zinc sulphide (ZnS) [P63/mmc] / rev-vdW-DF2 (remark: doubtful: it includes the strain energy of another functional's geometry) / energy relative to the P63mc (form 1) phase: 299.0 meV atom⁻¹
rock-salt SiC [Fm-3m] / PET-OMAD-S (machine-learned potential) / energy relative to the P63mc (form 1) phase: 657.8 meV atom⁻¹